{"compound": "InAl4P5", "space_group": "R3m", "system": "-2% uniaxial strain along [0001]", "method": "SevenNet-l3i5 (machine-learned potential)", "volume per atom [Å³/atom]": 21.5}
{"compound": "Hg6S5Se", "space_group": "P-4m2", "method": "PBEsol", "remark": "without LO-TO splitting", "maximum zone-center phonon frequency (no LO-TO splitting) [cm⁻¹]": 266}
{"compound": "LaPd2As2", "space_group": "#139", "method": "PBEsol", "volume per atom [Å³/atom]": 19.1}
{"compound": "Y5InN6", "space_group": "C2/m", "method": "PET-OMat-S (machine-learned potential)", "Voigt–Reuss–Hill shear modulus [GPa]": 98.44, "isotropic Young's modulus in the Voigt–Reuss–Hill (VRH) scheme [GPa]": 242.2}